Simulation summary

r²SCAN run on tetragonal MnCu2 [I4/mmm, tetragonal], (110)-oriented surface finished: work function = 4.57 eV
r²SCAN run on dhcp FeH, (10-10)-oriented surface finished: work function = 4.72 eV
r²SCAN+rVV10 run on hexagonal MnNb7Se14 [P-6, hexagonal], (0001)-oriented surface finished: work function = 4.87 eV
r²SCAN run on tetragonal Li2Cu5AsCl [P4/nmm, tetragonal], (001)-oriented surface finished: work function = 3.77 eV
GGA-PBEsol run on orthorhombic ZrReN2 [Pnma, orthorhombic], (112)-oriented surface finished: work function = 4.14 eV
r²SCAN run on tetragonal Mn2CuAl [P4/mmm, tetragonal], (102)-oriented surface finished: work function = 4.32 eV
r²SCAN run on orthorhombic MgHfTa2N4 [Pmma, orthorhombic], (201)-oriented surface finished: work function = 3.57 eV
r²SCAN+rVV10 run on tetragonal Ba2Sb [I4/mmm, tetragonal], (100)-oriented surface finished: work function = 2.46 eV